First-principles data

Crystal & Symmetry & Theory & Remark & Magnetic moment [μB per atom] \\
\hline
GeMo$_2$N$_4$ & Aea2 & r2SCAN & - & 0.0 \\
Mg3Au2Al5 & Cm & r2SCAN & - & 0.0 \\
Co$_3$Rh$_5$ & P6$_3$/mmc & r2SCAN & - & 0.0 \\
Cs$_3$PrN$_2$ & P-1 & r2SCAN & 4f moments left out & 0.0 \\
Ni$_3$Mo$_2$N$_4$ & Pc & r2SCAN & - & 0.0 \\
selenium monoxide & Fmm2 & r²SCAN+rVV10 & - & 0.0 \\
Zn3SnSe5 & P63/mmc & r²SCAN+rVV10 & - & 0.0 \\
Y$_2$CuO$_4$ & P2$_1$/c & HSE06 & - & 0.0 \\
FeSbO$_3$ & R-3 & r²SCAN+U+rVV10 & - & 0.0 \\
Cr$_3$Be$_3$C & Fd-3m & PBEsol & - & 0.0 \\
LiBaNbTe$_4$ & I-4 & r²SCAN+rVV10 & - & 0.0 \\
Ir2SiO7 & C2/c & r2SCAN & - & 0.0 \\
Nb$_2$Mn$_3$Al & P6$_3$/mmc & r²SCAN+rVV10 & - & 0.0 \\
CrRu7Si8 & R3 & r2SCAN & - & 0.0 \\
K$_2$Ag$_4$Te$_2$Se & C2/m & r²SCAN+rVV10 & - & 0.0 \\
TiTeF8 & P212121 & r²SCAN+rVV10 & - & 0.0 \\
GdInO$_2$ & P-3m1 & r2SCAN & the magnetic order is undecided & 0.2 \\
Ni2Pd3 & P4/nmm & PBEsol & - & 0.5 \\
SrAuSnF$_7$ & Ima2 & r2SCAN & - & 0.0 \\
Ta$_2$OsC & P6$_3$/mmc & r2SCAN & - & 0.0 \\
Sr$_2$MgPbO & P4/mmm & r²SCAN+rVV10 & - & 0.0 \\
Cu$_2$Zr$_2$O$_5$ & P2$_1$/c & r2SCAN & - & 0.0 \\
Cu$_2$HfO$_4$ & P2$_1$/c & r2SCAN & - & 0.0 \\
Sr$_5$As$_2$S$_2$ & Pnma & r2SCAN & - & 0.0 \\